Q: What does r²SCAN give for HfSn(PO4)2 [C2/m]?
A: The electric field gradient V_zz at P is -3.08 ×10²¹ V/m² and the EFG asymmetry (P) is 0.04.

Task: estimate the r²SCAN+U result for NpLi2K2O4 [C2/m].
Answer: electric field gradient V_zz at K 1.57 ×10²¹ V/m², EFG asymmetry (K) 0.60, K NQCC (absolute value) 2.29 MHz, K NQR frequency ν_NQR (highest line) 1.21 MHz, electric field gradient V_zz at Li 0.096 ×10²¹ V/m² and EFG asymmetry (Li) 0.06

Task: estimate the r²SCAN result for Cs4RbK3F8 [R-3m].
Answer: electric field gradient V_zz at Rb 4.23 ×10²¹ V/m², EFG asymmetry (Rb) 0.00, Rb NQCC (absolute value) 13.7 MHz, Rb NQR frequency ν_NQR (highest line) 6.83 MHz, electric field gradient V_zz at K 1.36 ×10²¹ V/m² and EFG asymmetry (K) 0.32

Q: What does r²SCAN give for Co2Fe [I4/mmm]?
A: The electric field gradient V_zz at Fe is 0.42 ×10²¹ V/m², the EFG asymmetry (Fe) is 0.00, the electric field gradient V_zz at Co is 0.82 ×10²¹ V/m², the EFG asymmetry (Co) is 0.00, the Co NQCC (absolute value) is 8.37 MHz and the Co NQR frequency ν_NQR (highest line) is 1.79 MHz.

Q: What does r²SCAN give for ZnAg2Ba4 [I4/mmm]?
A: The electric field gradient V_zz at Zn is -0.91 ×10²¹ V/m², the EFG asymmetry (Zn) is 0.00, the Zn NQCC (absolute value) is 2.68 MHz and the Zn NQR frequency ν_NQR (highest line) is 0.805 MHz.

Task: estimate the r²SCAN+rVV10 result for Cd3(CO3)(SeO3)(OH)2 [Pnma].
Answer: electric field gradient V_zz at Se -34.9 ×10²¹ V/m² and EFG asymmetry (Se) 0.04

Task: estimate the r²SCAN+rVV10 result for C14H8MnN8 [C2/c].
Answer: electric field gradient V_zz at Mn 1.90 ×10²¹ V/m², EFG asymmetry (Mn) 0.19, Mn NQCC (absolute value) 15.2 MHz and Mn NQR frequency ν_NQR (highest line) 4.51 MHz

Q: What does r²SCAN+U give for Na3CoGa3O8 [R-3m]?
A: The electric field gradient V_zz at Na is -1.43 ×10²¹ V/m², the EFG asymmetry (Na) is 0.22, the Na NQCC (absolute value) is 3.61 MHz, the Na NQR frequency ν_NQR (highest line) is 1.82 MHz, the electric field gradient V_zz at Co is 14.2 ×10²¹ V/m² and the EFG asymmetry (Co) is 0.00.

Task: estimate the r²SCAN result for InCuPd6 [P4/mmm].
Answer: electric field gradient V_zz at Cu -0.30 ×10²¹ V/m², EFG asymmetry (Cu) 0.00, Cu NQCC (absolute value) 1.57 MHz, Cu NQR frequency ν_NQR (highest line) 0.787 MHz, electric field gradient V_zz at In -0.85 ×10²¹ V/m² and EFG asymmetry (In) 0.00

Task: estimate the r²SCAN result for Bi2Ti2ZrSc [I4mm].
Answer: electric field gradient V_zz at Sc -2.64 ×10²¹ V/m², EFG asymmetry (Sc) 0.08, Sc NQCC (absolute value) 14.0 MHz, Sc NQR frequency ν_NQR (highest line) 3.01 MHz, electric field gradient V_zz at Zr -7.07 ×10²¹ V/m² and EFG asymmetry (Zr) 0.06

Task: estimate the r²SCAN+U result for CuPb2Cs3F9 [C2/m].
Answer: electric field gradient V_zz at Pb -9.77 ×10²¹ V/m², EFG asymmetry (Pb) 0.46, electric field gradient V_zz at Cu -22.1 ×10²¹ V/m², EFG asymmetry (Cu) 0.01, Cu NQCC (absolute value) 118 MHz and Cu NQR frequency ν_NQR (highest line) 58.8 MHz

Task: estimate the r²SCAN result for In4RuY [Pmma].
Answer: electric field gradient V_zz at Y -6.36 ×10²¹ V/m², EFG asymmetry (Y) 0.93, electric field gradient V_zz at Ru -0.79 ×10²¹ V/m², EFG asymmetry (Ru) 0.82, Ru NQCC (absolute value) 8.80 MHz and Ru NQR frequency ν_NQR (highest line) 2.40 MHz

Task: estimate the r²SCAN+rVV10 result for AlTe [P63/mmc].
Answer: electric field gradient V_zz at Al -3.37 ×10²¹ V/m², EFG asymmetry (Al) 0.00, Al NQCC (absolute value) 12.0 MHz, Al NQR frequency ν_NQR (highest line) 3.59 MHz, electric field gradient V_zz at Te -13.5 ×10²¹ V/m² and EFG asymmetry (Te) 0.00

Q: What does r²SCAN give for Fe2Tb2Si2C [C2/m]?
A: The electric field gradient V_zz at Fe is -2.82 ×10²¹ V/m², the EFG asymmetry (Fe) is 0.50, the electric field gradient V_zz at Si is 3.92 ×10²¹ V/m², the EFG asymmetry (Si) is 0.67, the electric field gradient V_zz at C is -2.81 ×10²¹ V/m² and the EFG asymmetry (C) is 0.44.

Q: What does r²SCAN give for Ga2Cd2Sr [I4/mmm]?
A: The electric field gradient V_zz at Sr is 2.70 ×10²¹ V/m², the EFG asymmetry (Sr) is 0.00, the Sr NQCC (absolute value) is 19.9 MHz, the Sr NQR frequency ν_NQR (highest line) is 3.31 MHz, the electric field gradient V_zz at Cd is -3.29 ×10²¹ V/m² and the EFG asymmetry (Cd) is 0.00.

Q: What does r²SCAN give for Hg3CsF9 [P6/mmm]?
A: The electric field gradient V_zz at Cs is 3.16 ×10²¹ V/m², the EFG asymmetry (Cs) is 0.00, the Cs NQCC (absolute value) is 0.262 MHz and the Cs NQR frequency ν_NQR (highest line) is 0.056 MHz.

Task: estimate the r²SCAN result for CuPd2Sc3 [P-3m1].
Answer: electric field gradient V_zz at Cu 0.14 ×10²¹ V/m², EFG asymmetry (Cu) 0.00, Cu NQCC (absolute value) 0.737 MHz and Cu NQR frequency ν_NQR (highest line) 0.368 MHz

Task: estimate the r²SCAN result for ZnAgRuLa2 [P21/m].
Answer: electric field gradient V_zz at Zn -5.86 ×10²¹ V/m², EFG asymmetry (Zn) 0.11, Zn NQCC (absolute value) 17.3 MHz and Zn NQR frequency ν_NQR (highest line) 5.17 MHz

Q: What does r²SCAN give for Au2AgPtLa4 [R-3m]?
A: The electric field gradient V_zz at Ag is -3.79 ×10²¹ V/m² and the EFG asymmetry (Ag) is 0.00.

Q: What does r²SCAN give for Mn2CrAs4 [C2/m]?
A: The electric field gradient V_zz at Cr is -0.54 ×10²¹ V/m², the EFG asymmetry (Cr) is 0.25, the Cr NQCC (absolute value) is 1.96 MHz, the Cr NQR frequency ν_NQR (highest line) is 0.993 MHz, the electric field gradient V_zz at Mn is -1.48 ×10²¹ V/m² and the EFG asymmetry (Mn) is 0.83.

Task: estimate the r²SCAN+U result for ordered PuBr0.5Cl2.5 [Pm].
Answer: electric field gradient V_zz at Br -8.49 ×10²¹ V/m², EFG asymmetry (Br) 0.76, Br NQCC (absolute value) 63.3 MHz and Br NQR frequency ν_NQR (highest line) 34.6 MHz

Q: What does r²SCAN give for Ir3CoSc2Si4 [P-4m2]?
A: The electric field gradient V_zz at Sc is 2.10 ×10²¹ V/m², the EFG asymmetry (Sc) is 0.09, the Sc NQCC (absolute value) is 11.1 MHz, the Sc NQR frequency ν_NQR (highest line) is 2.39 MHz, the electric field gradient V_zz at Co is -1.69 ×10²¹ V/m² and the EFG asymmetry (Co) is 0.00.

Q: What does r²SCAN give for Ni2Ca3Ge4 [C2/m]?
A: The electric field gradient V_zz at Ni is 2.26 ×10²¹ V/m², the EFG asymmetry (Ni) is 0.17, the Ni NQCC (absolute value) is 8.84 MHz and the Ni NQR frequency ν_NQR (highest line) is 4.44 MHz.

Q: What does r²SCAN give for LuCuSeS [P3m1]?
A: The electric field gradient V_zz at Lu is 5.86 ×10²¹ V/m², the EFG asymmetry (Lu) is 0.00, the Lu NQCC (absolute value) is 495 MHz, the Lu NQR frequency ν_NQR (highest line) is 106 MHz, the electric field gradient V_zz at Cu is -1.85 ×10²¹ V/m² and the EFG asymmetry (Cu) is 0.00.

Task: estimate the r²SCAN result for BaB2C2 [I4/mcm].
Answer: electric field gradient V_zz at Ba -18.7 ×10²¹ V/m², EFG asymmetry (Ba) 0.00, Ba NQCC (absolute value) 107 MHz, Ba NQR frequency ν_NQR (highest line) 53.3 MHz, electric field gradient V_zz at B 2.70 ×10²¹ V/m² and EFG asymmetry (B) 0.13

Q: What does r²SCAN+rVV10 give for AgP3S6 [P2/c]?
A: The electric field gradient V_zz at Ag is 6.33 ×10²¹ V/m² and the EFG asymmetry (Ag) is 0.34.

Q: What does r²SCAN+U give for MoTmO4 [C2/c]?
A: The electric field gradient V_zz at Mo is 2.84 ×10²¹ V/m², the EFG asymmetry (Mo) is 0.76, the Mo NQCC (absolute value) is 1.51 MHz and the Mo NQR frequency ν_NQR (highest line) is 0.416 MHz.

Q: What does r²SCAN+rVV10 give for TlNa2RbI4 [P2/m]?
A: The electric field gradient V_zz at Rb is -1.82 ×10²¹ V/m², the EFG asymmetry (Rb) is 0.24, the Rb NQCC (absolute value) is 5.86 MHz, the Rb NQR frequency ν_NQR (highest line) is 2.96 MHz, the electric field gradient V_zz at Tl is -3.29 ×10²¹ V/m² and the EFG asymmetry (Tl) is 0.09.

Task: estimate the r²SCAN result for CuLu2RbSe3S [Cmcm].
Answer: electric field gradient V_zz at S 4.93 ×10²¹ V/m², EFG asymmetry (S) 0.36, S NQCC (absolute value) 8.28 MHz and S NQR frequency ν_NQR (highest line) 4.23 MHz

Task: estimate the r²SCAN+U result for RaCo2(AsO4)2 [R-3].
Answer: electric field gradient V_zz at As -6.21 ×10²¹ V/m², EFG asymmetry (As) 0.00, As NQCC (absolute value) 46.7 MHz and As NQR frequency ν_NQR (highest line) 23.3 MHz

Task: estimate the r²SCAN result for Al9Ni3Zr2 [C2/c].
Answer: electric field gradient V_zz at Zr -3.98 ×10²¹ V/m², EFG asymmetry (Zr) 0.50, Zr NQCC (absolute value) 16.9 MHz and Zr NQR frequency ν_NQR (highest line) 4.87 MHz

Task: estimate the r²SCAN result for GaZn2Sc2 [P4/mbm].
Answer: electric field gradient V_zz at Sc -3.79 ×10²¹ V/m², EFG asymmetry (Sc) 0.22, Sc NQCC (absolute value) 20.2 MHz, Sc NQR frequency ν_NQR (highest line) 4.30 MHz, electric field gradient V_zz at Zn -5.19 ×10²¹ V/m² and EFG asymmetry (Zn) 0.41